Calculated properties

interstitial carbon near the 4H-SiC(1$\bar{1}$00)/SiO$_2$ interface, 1.0 Å into the amorphous SiO2 from interface 2, bonded to 1 C + 1 O at charge +2, bonded to 1 C + 1 O + 1 Si at charge -2 / HSE06 hybrid DFT (remark: one site in one model; one charge is only metastable; includes a wider rearrangement of the stack; the defect moves or rebonds away from this site; not converged with the cell's size; this method missed its lab check) / ε(0/-1) − E$_{VBM}$, 4H-SiC: 3.97 eV / depth of the 0/-1 charge transition level below the conduction band edge of 4H-SiC: -0.83 eV / (0/-1) charge transition level above the VBM of amorphous SiO$_2$: 6.44 eV / thermodynamic transition level (0/-1), energy below the conduction band minimum of amorphous SiO$_2$: 1.03 eV